Within RPBE//rev-vdW-DF2, the surface step N2H4* + O* → NH2NH* + OH* on the (321) face of molybdenum (remark: not checked against measurements) is found to have a reaction energy with each species adsorbed separately of -0.37 eV.
The reaction SiMe3(NEt2) → SiMe3* + NEt2* (SiMe3(NEt2) = (diethylamino)trimethylsilane) on pristine TiN(100) (1.16 nm² cell) was studied in optB88-vdW//r2SCAN+rVV10 (remark: not checked against measurements), where its annealed-surface reaction energy, separated reactants to adsorbed products equals -0.24 eV.
Within r2SCAN+rVV10//rev-vdW-DF2, CCCCC* → CCCC* + C* on Si-terminated Mo3Si(110) (remark: not checked against measurements) is found to have a reaction energy with each species adsorbed separately of 1.08 eV.
Within r2SCAN+rVV10//rev-vdW-DF2, CH3C(CH)O* → CH3CO* + CH* on W(110) (remark: not checked against measurements) is found to have a reaction energy with each species adsorbed separately of -0.96 eV.
Within HSE06-D3(BJ)//r2SCAN+rVV10 with a CCSD(T) cluster correction, the etch step (*Si)SiF3 + F(g) → *Si• + SiF4(g) (F• breaking the last Si-Si back bond; once the site has reacted with 2 F2) on mono-F-terminated Si(100)-(2×1) (one F bonded to each dimer atom) (1.18 nm² cell) (remark: not checked against measurements; its electronic state is in doubt) is found to have a reaction energy to the adsorbed products, referenced to the separated reactants, excluding desorption of -4.85 eV and a product desorption energy of 0.37 eV.
The reaction AcOH → OAc* + H* (by O-H scission, opening one of the surface's Si-N bonds; AcOH = acetic acid) on a-Si3N4 with an areal density of 4.3 per nm² for NH2 and 4.3 per nm² for NH (1.16 nm² cell) was studied in optB88-vdW//r2SCAN+rVV10 (remark: not checked against measurements; its edge-sharing tetrahedra may be unusually reactive; one patch of a glass that a learned potential made; the slab has a lower form), where its final-state energy with products adsorbed, relative to reactants at infinite separation equals -1.29 eV.
Within optB88-vdW//rev-vdW-DF2, SiICH2CHCH2* → CH2CHCH2* + SiI* on Ni-terminated δ-Ni2Si(100) (lattice parameters b < a < c) (remark: not checked against measurements; a bond is so stretched that an adsorbate may be little more than its pieces) is found to have a reaction energy with each species adsorbed separately of 0.13 eV.
The reaction O-H* + HfI4 → O-HfI3* + HI on amorphous Al2O3 with 7.2 OH/nm² (1.11 nm² cell) was studied in rev-vdW-DF2//r2SCAN+rVV10 (remark: not checked against measurements; one patch of a glass that a learned potential made; other bonds change too; the slab has a lower form), where its final-state energy with products adsorbed, relative to reactants at infinite separation equals -1.23 eV, its net reaction energy with reactants and products at infinite separation equals -0.81 eV and its desorption energy of the gaseous by-product equals 0.42 eV.